Computed values

DD-RSH-CAM gives interstitial Zn in ferroelectric LiTaO3 [R3c] (remark: a lower state may be missing; the guest may have taken a host atom's site; a further charge may be stable; this method missed its lab check) a highest stable charge state of 2 e.

optB88-vdW//rev-vdW-DF2 predicts that CH3CH2CHC_ads on rhodium (211) (remark: the same calculation in rev-vdW-DF2 missed its lab check) has a formation energy ΔEf with respect to gaseous CH4 and H2 of 2.50 eV.

detailed balance with unit sticking on optB88-vdW//rev-vdW-DF2 predicts that NO adsorbed on the Si-terminated (10-11) surface of hexagonal MoSi2 (remark: the same calculation in rev-vdW-DF2 missed its lab check on binding energies; some starts fell apart, so it may be short-lived) has a log10(k_des/s⁻¹) at 200 °C of -9.2, a log10(k_des/s⁻¹) at 300 °C of -4.6 and a log10(k_des/s⁻¹) at 400 °C of -1.4.

r²SCAN+rVV10 gives the reaction O-H* + Hf(NMe2)4 → O-Hf(NMe2)3* + HNMe2 (Hf(NMe2)4 = tetrakis(dimethylamido)hafnium) on a-InGaZnO4 (6.9 OH/nm²) (cell footprint 1.16 nm²) (remark: this method missed its lab check on barriers; a lower path may exist; one patch of a glass that a learned potential made; the slab has a lower form) a transition-state energy relative to the separated reactants of -1.98 eV.

r²SCAN-D4//rev-vdW-DF2 gives solid Zn(tBu)2 (molecular crystal, space group Pnma, Z = 4) (remark: the same calculation in rev-vdW-DF2 missed its lab check on differences between like compounds) a static energy of sublimation ΔE_sub, phonons and molecular vibrations excluded of 72.1 kJ/mol, a latent heat of sublimation at 298 K of 67.8 kJ/mol and a D4 dispersion contribution to the static sublimation energy of 43.9 kJ/mol.

harmonic transition-state theory on optB88-vdW//rev-vdW-DF2 gives H2O* + I* -> HI* + OH* on Mo (110) (remark: the same calculation in rev-vdW-DF2 missed its lab check on barriers) a log10 of the forward rate coefficient in s⁻¹ per surface site at 200 °C, for unit coverages of the reactants of 0.3, a log10 of the forward rate coefficient in s⁻¹ per surface site at 300 °C, for unit coverages of the reactants of 2.3, a log10 of the forward rate coefficient in s⁻¹ per surface site at 400 °C, for unit coverages of the reactants of 3.7 and a log10 kb (s⁻¹ per site, unit coverages) at 300 °C of 10.7.

r²SCAN with HSE06 band edges gives interstitial Mg in wurtzite AlN [P63mc] (in the growth that favours it most, with chemical potentials relative to the elements of 0 eV for Mg) (remark: a lower state may be missing; not checked against measurements) a defect formation energy ΔHD,q (q = +2, EF = EV) of -1.03 eV, a defect formation energy ΔHD,q (q = 0, EF = EV) of 9.09 eV and a defect formation enthalpy with the Fermi energy at midgap of 4.57 eV.

r²SCAN+rVV10 predicts that free-standing SnO2 in the rutile structure (P42/mnm, (100) slab, thickness = 6 cation layers) (2×1 in-plane cell, uptake of 2 NH3 per face per 30 Å²) (remark: not checked against measurements; sensitive to the arrangement of H; the k-mesh can miss a band edge) has an EA (bulk band edge, mean of both faces) of 3.08 eV.